Computed values

formula, system, method, remark, shortest edge of the pseudocubic cell [Å], middle edge of the pseudocubic cell [Å], longest edge of the pseudocubic cell [Å]
tetragonal (P42/nmc) ZrO2 with Sc on 6.25% of the cation sites and compensating vacancies on 1.56% of the O sites, "clamped to the polar phase's (001) plane at -1% biaxial strain, in its own lowest orientation, one quasi-random Zr30Sc2O63 cell", DFT-LDA, not checked against measurements, 4.965, 5.036, 5.149
Mn-doped monoclinic HfO₂ (P21/c) with Mn on 6.25% of cation sites and charge-compensating vacancies on 3.12% of O sites, "σ = 0, single SQS configuration, Hf₃₀Mn₂O₆₂", DFT (PBEsol), not checked against measurements, 5.106, 5.151, 5.280
Ce-doped orthorhombic Pbcn Hf₀.₅Zr₀.₅O₂ with 6.25% of cation sites doped, "lattice-matched to the polar phase's (001) plane under -1% biaxial strain, own minimum-energy orientation, cation disorder from a single Hf₁₅Zr₁₅Ce₂O₆₄ SQS", DFT (PBEsol), not checked against measurements, 5.011, 5.208, 5.659
Al-doped monoclinic ZrO₂ (P21/c) with Al on 12.5% of cation sites and charge-compensating vacancies on 3.12% of O sites, "σ = 0, single SQS configuration, Zr₂₈Al₄O₆₂", r²SCAN+rVV10, not checked against measurements, 5.068, 5.185, 5.256
"ZrO₂:Sc,Mo (6.25 and 3.12 cat%, respectively) in the monoclinic P21/c phase", "σ = 0, single SQS configuration, Zr₂₉Sc₂MoO₆₄", DFT (PBEsol), not checked against measurements, 5.117, 5.200, 5.288
"Dy-doped, O-deficient tetragonal Hf₀.₅Zr₀.₅O₂ (P42/nmc) with Dy on 18.8% of cation sites and compensating vacancies on 4.69% of O sites", "σ = 0, single SQS configuration, Hf₁₃Zr₁₃Dy₆O₆₁", hybrid DFT (HSE06), "not checked against measurements; the tetragonal cell is distorted, and is tetragonal only on average; nearer to cubic than to tetragonal", 5.138, 5.147, 5.148
antipolar o-ZrO₂ (Pbca) with 6.25% Al cation substitution compensated by 1.56% vacancies on the O sublattice, "lattice-matched to the polar phase's (111) plane under -2% biaxial strain, own minimum-energy orientation, cation disorder from a single Zr₃₀Al₂O₆₃ SQS", DFT-LDA, not checked against measurements, 4.962, 5.002, 5.139
"Sr-doped, O-deficient tetragonal ZrO₂ (P42/nmc) with Sr on 3.12% of cation sites and compensating vacancies on 1.56% of O sites", "lattice-matched to the polar phase's (111) plane under 0% biaxial strain, own minimum-energy orientation, cation disorder from a single Zr₃₁SrO₆₃ SQS", r²SCAN+rVV10, not checked against measurements, 5.103, 5.107, 5.209